Calculated properties

GaTiZr2 [P4/mmm, tetragonal] was studied in SCAN+rVV10, where its mean density of states in a window of roughly ±0.2 eV centred on E_F equals 0.810 states/eV per atom and its average electron speed at the Fermi level equals 3.009 10⁵ m/s.
Al2MnS2Se2 [P1, triclinic] was studied in BEEF-vdW, where its max. atomic spin moment m_s equals 4.304 μ_B.
Within HSE, V4Ta3Hf5 [I4mm, tetragonal] is found to have a formation energy of 0.13 eV per atom.
Within GGA-PBEsol, CuRh2Hf [P4/mmm, tetragonal] is found to have a lowest zone-centre optic mode frequency (negative when imaginary) of 126.8 cm-1.
Within PET-MAD-S 1.6 (machine-learned potential), AgRhRu4 [P-6m2, hexagonal] is found to have a C44 of 73.09 GPa, a ν_H of 0.290, a longitudinal sound velocity v_l (polycrystalline) of 5.572 km/s, a shear sound speed (polycrystalline) of 3.030 km/s and a θ_D from the mean sound velocity of 416.2 K.
Zr3S4Te2 [P-3m1, trigonal] (-0.5% biaxial strain in the (0001) plane) was studied in LDA, where its mean density of states in a window of roughly ±0.2 eV centred on E_F equals 0.281 states/eV per atom, its ΔE vs. the undeformed cell equals 0.417 meV per atom and its avg. in-plane stress (+ = tension) equals -0.551 GPa.
LiGeTaO5 [C2/c, monoclinic] was studied in r²SCAN, where its calculated E_g equals 4.05 eV.
Within r²SCAN, τ-manganese aluminum (-2.4% biaxial strain in the (110) plane) is found to have a mean density of states in a window of roughly ±0.2 eV centred on E_F of 0.491 states/eV per atom, an average electron speed at the Fermi level of 5.382 10⁵ m/s, a spin polarisation in the vicinity of the Fermi level of -44.25 %, a max. atomic spin moment m_s of 2.779 μ_B, a ΔE vs. the undeformed cell of 10.12 meV per atom and an avg. in-plane stress (+ = tension) of -5.099 GPa. Experimentally, unstrained MnAl (τ, P4/mmm) has an ordered moment of 1.94 μB (for Mn).
Within rVV10, ReZrS4 [Cm, monoclinic] is found to have a volume of 20.1 A^3/atom.
SbNbO4 [I41/a, tetragonal] was studied in r²SCAN, where its mean high-frequency relative permittivity equals 7.128, its orientationally averaged refractive index in the long-wavelength limit equals 2.670 and its signed birefringence (n_ε − n_ω) equals -0.249. In experiments on SbNbO4 (stibiocolumbite, Pna21), the refractive index is 2.3977 (single crystal, at 589 nm, least principal value).
Ti4CdZnO10 [Amm2, orthorhombic] was studied in HSE, where its mean bond length at the Cd site for 4-fold coordination equals 2.190 Å.
CdPb2S3 [Immm, orthorhombic] was studied in GGA-PBEsol (remark: without LO-TO splitting), where its highest phonon wavenumber at q = 0 (without LO–TO splitting) equals 238 cm-1.
AlGa3P2Sb2 [R3m, rhombohedral] (+1.2% uniaxial strain along [11-20]) was studied in HSE, where its calculated E_g equals 0.17 eV.
Within r²SCAN, CrCdAlF6 [P312] (on the lattice of CrCdInF6) (remark: without LO-TO splitting) is found to have a highest phonon wavenumber at q = 0 (without LO–TO splitting) of 490 cm-1.
Al2TeS [R3m] was studied in GGA-PBEsol (remark: without LO-TO splitting), where its highest phonon wavenumber at q = 0 (without LO–TO splitting) equals 332 cm-1.
Cs6OPo2 [P-3m1, trigonal] was studied in GGA-PBEsol, where its calculated lowest direct bandgap equals 1.570 eV.